Computed values

r²SCAN+rVV10 predicts that a surface Ga atom (bonded to 3 O, and to N of the adsorbate; 1.8 Å below the adsorbate-free surface's top heavy atom) beside intact adsorbed SiMe3(NHSiMe3) on pristine surface of amorphous InGaZnO4 (surface coverage 0.86 nm⁻²) (remark: one small patch, and a learned potential made the glass; a bond of the surface opens) has a min. Ga-O bond distance of 1.80 Å, a distance from Ga to its farthest bonded O neighbor of 1.86 Å and a Ga–N(ads) bond length of 1.99 Å.